Computed values

Crystal & Symmetry & System & Method & Result & measured \\
\hline
Mg4TeSe3 & R3m & temperature: 300, mass of: Mg, mass: 112.4 & Boltzmann equation in r²SCAN, with Mg's mass set to 112.4 & wave-like tunneling fraction of the lattice thermal conductivity at room temperature from the Boltzmann transport equation in r2SCAN with the mass of one element altered 1.00 %; 4-phonon to total scattering rate ratio τ_4ph⁻¹/τ_tot⁻¹ for heat-carrying modes with one element's mass rescaled (phonon BTE, r2SCAN, 300 K) 14.0 %; phonon mean free path at 50% cumulative lattice thermal conductivity at room temperature (BTE, r2SCAN, one element's mass changed) 93.5 nm; BTE-calculated LTC along the a axis at room temperature using r2SCAN with one element assigned a different mass 8.41 W/(m·K); b-direction κph at room temperature from the Peierls–Boltzmann equation at the r²SCAN level, with one element assigned a different atomic mass 8.41 W/(m·K); κph ∥ c (300 K, phonon BTE, DFT-r2SCAN, modified mass for one element) 6.37 W/(m·K) & - \\
MgBeTe2 & I-42d & - & r²SCAN+rVV10 & lattice contribution to the thermal conductivity at room temperature, maximized over direction (Boltzmann equation, r2SCAN functional) 15.97 W/(m·K) & - \\
AgIn3P2Te2 & P-4m2 & - & AMSET without the carriers' screening of phonons (r²SCAN's bands fitted to HSE06's, with spin-orbit coupling) & Fröhlich scattering fraction for electrons in the impurity-free crystal at room temperature 96 %; AMSET peak σS² along the most favourable axis divided by σS² along the least favourable axis at equal n-type doping and 300 K 1.0; AMSET-calculated best-axis power factor (PF) at room temperature, maximized over electron concentration 6.2 μW/(cm K²); AMSET n-type conductivity at room temperature for n = 10¹⁹ cm⁻³ 1071 S/cm; μn from AMSET at room temperature and 10¹⁹ electrons/cm³ 668 cm²/Vs & - \\
AgCuGa2Se4 & I-4 & - & DFT (r2SCAN) & atomic volume 23.3 Å3/atom & - \\
chalcopyrite CuGaS2 & I-42d & - & r²SCAN0 & theoretical smallest valence-to-conduction band separation at the same k-point 3.23 eV; density 4.40 g cm⁻³; ΔE vs. competing phases -110 meV atom⁻¹ & band gap 2.43 eV (chalcopyrite, direct), density 4.35 g/cm³ (gallite, calculated from X-ray cell) \\
Ga4GeSb2Te & I-4 & temperature: 600, bands: hse06, carriers: holes, doping: 19 & AMSET without the carriers' screening of phonons (r²SCAN's bands fitted to HSE06's, with spin-orbit coupling) & p-type Seebeck coefficient S (10¹⁹ cm⁻³, 600 K, AMSET) 327 μV K⁻¹; maximum p-type power factor at 600 K from AMSET 41.7 μW/(cm K²); peak thermoelectric power factor (PF) for holes along the most favorable axis calculated with AMSET at 600 K 42.5 μW/(cm K²); ratio of the maximum p-type power factor along the best axis to the worst-axis power factor at the same carrier concentration (AMSET, 600 K) 1.1; maximum p-type thermoelectric figure of merit at 600 K (assumed κL) 1.19 & - \\
low-temperature monoclinic BiPO4 & - & temperature: 300 & hybrid DFT (HSE06) & c-axis lattice thermal conductivity at room temperature from the Boltzmann transport equation with HSE06 1.33 W/(m·K) & - \\
kesterite Cu2BeSnSe4 & - & - & phonons at Γ and the response to a field (r²SCAN) & static permittivity entered in the AMSET transport calculation 13.3; effective polar-mode energy Epo 28 meV & - \\